Calculated properties

2H-silver gallium oxide / r²SCAN / rms displacement along one axis at 0 K (Ag): 0.039 Å / rms displacement along one axis at 0 K (Ga): 0.036 Å / rms displacement along one axis at 0 K (O): 0.051 Å
ZrGa2 (space group Cmmm, #65) / r²SCAN / rms displacement along one axis at 0 K (Zr): 0.035 Å / rms displacement along one axis at 0 K (Ga): 0.043 Å